Q: What does r2SCAN+rVV10 give for the Ru monomer on a monolayer of Zn strained pseudomorphically to Cu(100) (remark: this method missed its lab check on metal adatoms; probably depends on the cell's size; functionals disagree on its spin; the added element's arrangement is assumed; one such structure, met by chance)?
A: The adsorption energy referenced to the free atom, for the incorporated or reconstructed state is -5.908 eV.